Simulation summary

BaSbAsO6 (P312) by DFT-r2SCAN => E_form -2.04 eV atom⁻¹
Hg3Zn3Se4Te2 (P3m1, no. 156) by DFT-PBEsol => E_form -0.35 eV atom⁻¹
Bi2Sb2Se3Te3 (R3m, no. 160) by rev-vdW-DF2 => E_form -0.25 eV atom⁻¹
BiSb3P4Te4 (P1, no. 1) by MACE-MPA-0+D3(BJ) (machine-learned potential) => E_form 0.11 eV atom⁻¹
Cu2BiScSe4 (I-42m, no. 121) by DFT-r2SCAN => E_form -0.67 eV atom⁻¹
RbBe4As3 (P4/mmm, no. 123) by BEEF-vdW => E_form -0.22 eV atom⁻¹
LiZr4TiGe4 (P4/m, no. 83) by DFT-r2SCAN => E_form -0.78 eV atom⁻¹
Pd3Cu2In2 (C2/m, no. 12) by PET-OMat-S (machine-learned potential) => E_form -0.32 eV atom⁻¹
Sc7P3 (P63mc, no. 186) by DFT (LDA) (remark: doubtful: it includes the strain energy of another functional's geometry) => E_form -1.02 eV atom⁻¹
NbPbAs (P4/nmm, no. 129) by SevenNet-l3i5 (machine-learned potential) => E_form 0.16 eV atom⁻¹
Ba2AgB2S6 (C2/m, no. 12) by DFT-r2SCAN => E_form -1.21 eV atom⁻¹
NbWS3Se (P3m1) by HSE06+D3(BJ) => E_form -1.03 eV atom⁻¹
CrPt4NiP (P4/mmm) by BEEF-vdW => E_form -0.28 eV atom⁻¹
IrPt2AgAl4 (Pmmm, no. 47) by DFT-HSE06 => E_form -0.82 eV atom⁻¹
Ta5W4Ni (P4/mmm, no. 123) by DFT (LDA) (remark: doubtful: it includes the strain energy of another functional's geometry) => E_form -0.08 eV atom⁻¹
Ga3As2Sb (Immm) by DFT-r2SCAN => E_form 0.00 eV atom⁻¹